First-principles data

Compound & Space group & Case & Method & Remark & Result \\
\hline
Si2N2O & Cmc21 & P on Si's site, net spin 0 μB at charge -1 and 1 μB at charge -2 & HISS & it has rearranged away from the named sites; one charge is never the lowest (negative U); one vibration describes it poorly; the carrier changes its orbital on the way; from an extrapolated curve; such barriers missed their lab check, and real ones can be far lower & E_b (Marcus), electron capture, q = -1 0.43 eV \\
bixbyite In₂O₃ & - & defect pair of indium-site titanium and a vacant indium site, In sites: CN = 6 to O, d_avg = 2.18 Å, and CN = 6 to O, d_avg = 2.19 Å, M = 2 μB (q = +2), 1 μB (q = +1) & DD-r2SCAN & the same atoms are lower as another defect; the host also self-traps holes; such barriers missed their lab check, and real ones can be far lower & Marcus barrier for hole capture in charge state +1 0.00 eV \\
α-quartz SiO₂ & P3₂21 & defect pair of silicon-site zirconium and silicon-site zirconium, overall spin moment 0 μB when the defect charge is 0, 1 μB when it is -1, metastable arrangement when it is -1 & r²SCAN & the same atoms are lower as another defect; the pair isn't bound at some charges; one vibration describes it poorly; from an extrapolated curve; such barriers missed their lab check, and real ones can be far lower & E_b (Marcus), electron capture, q = 0 0.27 eV \\
rutile TiO₂ & P4₂/mnm & titanium-site rhodium, spin-polarized, total moment 3 μB at charge state +2 and 2 μB at charge state +1 & HISS & the carrier changes its orbital on the way; depends on the cell's size; from an extrapolated curve; such barriers missed their lab check, and real ones can be far lower & E_b (Marcus), electron capture, q = +2 1.22 eV \\
diamond cubic Si & Fd-3m & In on Si's site next to Te on Si's site, net spin 0 μB at charge +1 and 1 μB at charge 0 & DD-r2SCAN & depends on the cell's size; such barriers missed their lab check, and real ones can be far lower & E_b (Marcus), electron capture, q = +1 0.06 eV \\
hexagonal GaN & - & defect pair of gallium-site beryllium and a vacant nitrogen site, spin-polarized, total moment 0 μB at charge state +2 and 1 μB at charge state +1 & HSE06 & one charge is never the lowest (negative U); such barriers missed their lab check, and real ones can be far lower & E_b (Marcus), electron capture, q = +2 0.29 eV; classical barrier to hole trapping by the defect in charge state +1, from configuration-coordinate curves 0.01 eV; Marcus barrier for hole capture in charge state +1 0.01 eV \\
4H-SiC & - & silicon-site boron, h configuration on the Si sublattice, M(q = 0) = 1 μ_B, M(q = -1) = 0 μ_B & HSE06 & from an extrapolated curve; such barriers missed their lab check, and real ones can be far lower & E_b (Marcus), electron capture, q = 0 1.08 eV; Marcus barrier for hole capture in charge state -1 0.10 eV \\
cubic C & Fd-3m & nitrogen-vacancy (NV) center, spin-polarized, total moment 0 μB at charge state +1 and 1 μB at charge state 0 & HISS & may be a broken-symmetry spin state; such barriers missed their lab check, and real ones can be far lower & Marcus barrier for hole capture in charge state 0 0.78 eV \\
monoclinic Ga₂O₃ & - & defect pair of gallium-site zirconium and a vacant gallium site, Ga sites: CN = 4 to O, d_avg = 1.84 Å, and CN = 4 to O, d_avg = 1.84 Å, M = 2 μB (q = +2), 1 μB (q = +1) & HSE06 & the same atoms are lower as another defect; one charge is never the lowest (negative U); the pair isn't bound at some charges; the carrier changes its orbital on the way; one vibration describes it poorly; the host also self-traps holes; such barriers missed their lab check, and real ones can be far lower & Marcus barrier for hole capture in charge state +1 0.08 eV \\
monoclinic HfO2 & P21/c & Sc on Hf's site next to a vacancy of O, on the O site with 4 Hf neighbours at a mean 2.20 Å, net spin 0 μB at charge -1 and 1 μB at charge -2 & HISS & the pair isn't bound at some charges; from an extrapolated curve; such barriers missed their lab check, and real ones can be far lower & E_b (Marcus), electron capture, q = -1 0.09 eV \\
cubic ZnTe & - & zinc-site antimony, spin-polarized, total moment 0 μB at charge state +1 and 1 μB at charge state 0 & DD-r2SCAN & one vibration describes it poorly; such barriers missed their lab check, and real ones can be far lower & E_b (Marcus), electron capture, q = +1 0.05 eV \\
cubic GaP & - & gallium-site iridium, spin-polarized, total moment 1 μB at charge state +1 and 0 μB at charge state 0 & DD-r2SCAN & the spin is unsure; a lower electronic state was found; other motions may carry the capture; such barriers missed their lab check, and real ones can be far lower & E_b (Marcus), electron capture, q = +1 1.98 eV \\
hafnium zirconium oxide (HfZrO₄) & Pc & defect pair of zirconium-site yttrium and a vacant oxygen site, O position, neighbour shell 1 Hf + 2 Zr averaging 2.11 Å, spin moment 0 μB at q = -1, 1 μB at q = -2, metastable at q = -1 & HSE06 & one charge is never the lowest (negative U); the pair isn't bound at some charges; from an extrapolated curve; such barriers missed their lab check, and real ones can be far lower & E_b (Marcus), electron capture, q = -1 0.08 eV \\
m-ZrO₂ & - & carbon interstitial, overall spin moment 1 μB when the defect charge is -1, 0 μB when it is -2, metastable arrangement when it is -1 & r²SCAN & one charge is never the lowest (negative U); the host also self-traps holes; such barriers missed their lab check, and real ones can be far lower & Marcus barrier for hole capture in charge state -2 0.56 eV \\
2H-AlN & - & aluminum-site osmium, spin-polarized, total moment 1 μB at charge state +2 and 0 μB at charge state +1 & r²SCAN & the carrier changes its orbital on the way; such barriers missed their lab check, and real ones can be far lower & Marcus barrier for hole capture in charge state +1 0.04 eV \\
tetragonal SrTiO₃ & I4/mcm & vacant titanium site, overall spin moment 0 μB when the defect charge is 0, 1 μB when it is -1, metastable arrangement when it is 0 & r²SCAN & a lower electronic state was found; one charge is never the lowest (negative U); one charge would lose its carrier to a band; depends on the cell's size; may include a distortion of the host itself; such barriers missed their lab check, and real ones can be far lower & E_b (Marcus), electron capture, q = 0 2.40 eV; classical barrier to hole trapping by the defect in charge state -1, from configuration-coordinate curves 0.39 eV; Marcus barrier for hole capture in charge state -1 0.38 eV \\